Computed values

reactant complex of the gas-phase protolysis WH2Cp2 + HCOOH → WH(HCOO)Cp2 + H2, calculated as a singlet / PBE0-D3(BJ)//ωB97X-D3(BJ) (remark: not checked against measurements) / relative enthalpy at 298 K (vs. separated reactants): -42.1 kJ mol⁻¹
electron-induced dipolar dissociation of gaseous SiFCl2I into I⁻ and SiFCl2⁺ / CCSD(T)//ωB97X-D3(BJ) (remark: not checked against measurements) / thermodynamic threshold energy at 0 K: 8.35 eV
clean Ru(0001), reaction Ru(C6H6)(chd) → C12H13Ru* + H* (by C-H scission; Ru(C6H6)(chd) = (benzene)(1,3-cyclohexadiene)ruthenium) at a full inhibitor layer of aniline (bound by aniline → C6H6N* + ½ H2; 1.9 per nm²), less one molecule per cell,, 1.57 nm² surface unit cell / r2SCAN+rVV10 (remark: an unconfirmed saddle) / q_Bader of the reacting Ru atom at the transition state: 0.09 e / q_Bader of the reacting C atom at the transition state: -0.29 e / q_Bader of the reacting H atom at the transition state: -0.04 e
SiO2 on Si(001) (model 3), Si atom (bonded to 2 O at 1.64 Å and 2 Si at 2.33 to 2.35 Å; 0.6 Å from the defect's centre; 0.9 Å into the Si from the interface) at a regular Si-Si bond with added F (charge +1; 0.6 Å into the Si from the interface) in a stack / r2SCAN ΔSCF on HSE06 geometries (remark: atoms' shifts narrowly missed their lab check; one small model of the interface; the passivant doesn't stay bonded at the defect; the named bond stays whole, and another breaks; the frozen core made Si's shifts 12% too large in test molecules) / defect-induced shift in the Si 2p binding energy of the same atom: 0.41 eV
a-In-Ga-O (cation ratio In:Ga = 1:1), O atom (bonded to 3 In and 1 Ga; to 2 In and 1 Ga without the defect; 2.98 Å from the defect) at an O vacancy holding two H (charge 0; as two H on metals; the missing O was bonded to 1 In and 2 Ga; nearest metals Ga at 1.9 Å, Ga at 2.0 Å, In at 2.2 Å, In at 3.2 Å and Ga at 3.2 Å) / r²SCAN (remark: not checked against measurements; a learned potential made the glass; with the core hole its sign may differ) / initial-state O 1s core-level shift (CLS) from the mean O binding energy in the defect-free film: 0.14 eV / initial-state O 1s core-level binding energy shift relative to the same atom in the defect-free structure: 0.25 eV
gas-phase silylation Rh(cod)Cp + SiH4 → Rh(SiH3)(cod) + CpH, cod: 1,5-cyclooctadiene / PBE0-D3(BJ) on a saddle from the learned potential OrbMol-v2 (remark: not checked against measurements; DFT didn't confirm this saddle) / transition-state energy without ZPE or thermal corrections vs. the free reactants (singlet route, step 1 of 2): 67.5 kJ mol⁻¹
clean Si(001)-(2×1) apart from the reaction site, reaction PH2* → PH* + H* (decomposition of an adsorbed fragment; the group's H moves to a surface Si atom that is two bonds from its site, and its P atom bonds to a surface Si atom that is two bonds from its site) at the two atoms of one dimer (Si-PH2 and Ge-H), surface cell area 2.36 nm² / rev-vdW-DF2//r2SCAN+rVV10 (remark: r2SCAN+rVV10 missed its lab check on barriers; a bare dimer is flat rather than buckled in some state; a spin crossing wasn't calculated; its electronic state is in doubt) / activation energy: 1.21 eV / reverse barrier: 1.26 eV
the gas-phase reaction TiI4 + HF → TiFI3 + HI / transition-state theory on r2SCAN-D4//PBE0-D3(BJ) (remark: not checked against measurements; the barrier from the reactants' complex may be much higher) / decadic logarithm of the rate per molecule (s⁻¹) at T = 200 °C with 100 Pa of the co-reactant: 1.3 / decadic logarithm of the rate per molecule (s⁻¹) at T = 300 °C with 100 Pa of the co-reactant: 1.7 / decadic logarithm of the rate per molecule (s⁻¹) at T = 400 °C with 100 Pa of the co-reactant: 2.0
fourth transition state in the aqueous cleavage of the Si-O bond of Si(OSiH3)(OH)2-OSiH3 (a cluster model of SiO2) by HF with H3O⁺, 3 further explicit waters, etchant at 1 mol/L, its parts already together, associative path; at this point: Si-O breaks / ωB97M-V/SMD//B3LYP-D4 / Wiberg bond order (WBO) of the silicon–oxygen bond to the leaving group: 0.23 / charge of the central Si in Knizia's intrinsic atomic orbital scheme: 1.95 e / IAO partial charge of the leaving oxygen atom: -0.86 e
hydroxylated anatase TiO2(001) (4.7 terminal OH nm⁻²), reaction O-H* + AlMe3 → O-AlMe2* + CH4 (first ligand exchange), surface cell area 1.28 nm² / transition-state theory on HSE06-D3(BJ)//r2SCAN+rVV10 (remark: r2SCAN+rVV10 missed its lab check on barriers) / log k (base 10, s⁻¹) referenced to the adsorbed state, T = 100 °C: 8.3 / log k (base 10, s⁻¹) referenced to the adsorbed state, T = 200 °C: 9.2 / log k (base 10, s⁻¹) referenced to the adsorbed state, T = 300 °C: 9.8 / log k (base 10, s⁻¹) referenced to the adsorbed state, T = 400 °C: 10.2
periclase (magnesium monoxide), indium substituting for magnesium (InMg), defect charge of +1 / r²SCAN / isotropic on-site force constant of In: 23.0 eV/Å²
θ-aluminium oxide, fluorine–hydrogen complex (F_O–H_i), charge 0, at a 3-fold site of O, C1 symmetry, atom: the defect's F, with 3 Al and 1 H as neighbours / r²SCAN / ω_E (stiffest axis, all other atoms clamped): 491 cm-1 / middle principal Einstein frequency of the atom with the rest of the lattice held fixed: 320 cm-1 / Einstein wavenumber along the softest principal axis (all other atoms fixed): 256 cm-1
the second transition state in the aqueous cleavage of the B-O bond of B(OH)2-OPO(OH)2 (a cluster model of borophosphosilicate glass) by HF with H3O⁺, 3 further explicit waters, etchant at 1 mol/L, its parts already together, associative path; at this point: B-O breaks / ωB97M-V/SMD//B3LYP-D4 / Wiberg bond order (WBO) of the boron–oxygen bond to the leaving group: 0.28 / charge of the central B in Knizia's intrinsic atomic orbital scheme: 1.01 e / IAO partial charge of the leaving oxygen atom: -0.96 e
a-InGaZnO4 with an OH site density of 6.9 sites/nm², reaction O-H* + HfCl4 → O-HfCl3* + HCl, supercell area 1.16 nm², p_gas = 10 Pa / transition-state theory on HSE06-D3(BJ)//r2SCAN+rVV10 (remark: not checked against measurements; one patch of a glass that a learned potential made; the slab has a lower form) / −k_B d ln k_des/d(1/T) of the gaseous product at 250 °C: 0.44 eV / log10(k_des/s⁻¹) of the gaseous product at 250 °C: 11.0
Rh (metallic rhodium) [Fm-3m, No. 225], tin at a substitutional site (SnRh) / GGA-PBEsol (remark: this method missed its lab check) / trace of the relaxation volume tensor: 5.4 Å3 / rate of change of formation energy with (111) in-plane biaxial tensile strain: -146 meV/% / strain derivative of the defect formation energy under uniaxial tension along [100]: -39 meV/%
Cl-terminated Ge(100)-(2×1) (one Cl per dimer atom), band of the Ge-Cl stretch of Cl bonded to Ge (mixed with the motion of the slab's own bonds; 8 modes per cell), 1.3 nm² supercell / GGA-PBEsol / intensity-weighted band centre (harmonic): 407 cm-1
Cl substitutionals on Si sites at the (131) TB in C54 TiSi2, 2.74 solutes/nm², a < b < c setting / r²SCAN / minimum Cl-Ti internuclear distance: 2.44 Å / minimum Cl-Si internuclear distance: 2.52 Å / Bader charge q_B of the Cl impurity: -0.80 e / grain boundary expansion relative to the clean boundary, measured along the boundary normal: 0.13 Å
wurtzite zinc monoxide [P6_3mc, No. 186], vacancy–hydrogen complex (V_Zn–H_i), ground-state configuration in each charge state / DD-r2SCAN (remark: not checked against measurements) / defect relaxation volume in charge state -1 at E_F = E_VBM: -0.8 Å3 / V_rel (q = -1, E_F = CBM): -3.3 Å3 / ∂E^f/∂ε_biax, (001) plane, tensile ε > 0, q = -1, E_F = VBM: 19 meV/% / lowest slope of formation energy vs. tensile strain among defect orientations, uniaxial stress along [100], charge -1, Fermi level at the valence band maximum: -2 meV/% / maximum strain derivative of the defect formation energy over orientations, uniaxial tension along [100], charge state -1, Fermi level at the VBM: 9 meV/%
gas-phase ion-pair process e⁻ + La(SiH3)Cl2 → LaCl2⁺ + SiH3⁻ + e⁻ / B2GP-PLYP-D3(BJ)//ωB97X-D3(BJ) (remark: not checked against measurements) / thermodynamic threshold energy at 0 K: 7.02 eV
theta-copper dialuminide, palladium substituting for aluminum (PdAl) / GGA-PBEsol (remark: not checked against measurements) / trace of the relaxation volume tensor: -3.3 Å3 / rate of change of formation energy with (001) in-plane biaxial tensile strain: -33 meV/% / strain derivative of the defect formation energy under uniaxial tension along [100]: -11 meV/%
Si30C10O55H30 model of organosilicate glass (SiCOH) with a methyl-to-silicon ratio of 1:3, one HF molecule, most stable site in a single supercell, center 2.62 Å from the nearest unperturbed host atom, shortest guest–host distance d(H–O) = 1.67 Å / r2SCAN+rVV10 (remark: not checked against measurements; the glass is a bond-switching model) / binding energy of the dissolved species in the host (free gas as zero, negative if bound): -0.56 eV / change in zero-point energy on dissolution: 0.07 eV
clean NiAl(110), surface Ni atom (bonded to 6 Al and 4 Ni, and to Mo of the adsorbate; 0.2 Å below the adsorbate-free surface's top heavy atom) beside intact adsorbed MoOCl4, coverage = 1.08/nm2 / r2SCAN on r2SCAN+rVV10 geometries (remark: may be in another magnetic state; at best metastable, as a reacted form is lower) / ground-state Bader charge of Ni: -1.91 e / atoms-in-molecules (AIM) charge on Ni with the core vacancy present and its charge counted: -1.20 e
amorphous Si3N4, surface groups: 4.3 NH2/nm² + 4.3 NH/nm², reaction Ru(tmm)(CO)3 → Ru(tmm)(CO)2* + CO (Ru(tmm)(CO)3 = tricarbonyl(trimethylenemethane)ruthenium) at a full inhibitor layer of hexafluoroacetylacetone (enol) (bound by Hhfac + NH2* → C5HO2F6* + NH3; 1.7 per nm²), less one molecule per cell,, supercell area 1.16 nm², p_gas = 10 Pa / transition-state theory on r2SCAN+rVV10 (remark: not checked against measurements; an unconfirmed saddle; its edge-sharing tetrahedra may be unusually reactive; one patch of a glass that a learned potential made; the slab has a lower form; with estimated vibrations) / Arrhenius E_a of the reaction from the adsorbed state at 250 °C: 1.84 eV / log10 of the forward prefactor in s⁻¹ at 250 °C, with the adsorbed state as the initial state: 13.5 / log10(k/s⁻¹) from the adsorbed state at 250 °C: -4.3 / log10(k_−1/s⁻¹) for the reverse step at 250 °C: 6.6 / decadic logarithm of the reaction probability per incident molecule at 250 °C: -15.4
the reaction CO* → C* + O* on Mo(110) precovered with 8.9 C per nm², 1.12 nm² cell / harmonic transition-state theory on r2SCAN+rVV10//rev-vdW-DF2 (remark: the same calculation in rev-vdW-DF2 missed its lab check on clean surfaces' barriers; the surface itself rearranges; the layer rearranges into a higher form than its reference, and a lower one may exist; the layer has a lower arrangement that the search missed; may include a further rebuilding of the surface) / log10 of the forward rate constant in s⁻¹ at 200 °C: 4.6 / log10 of the forward rate constant in s⁻¹ at 300 °C: 6.0 / log10 of the forward rate constant in s⁻¹ at 400 °C: 7.1 / 300 °C reverse rate constant per site at unit coverages, log10(k/s⁻¹): -9.4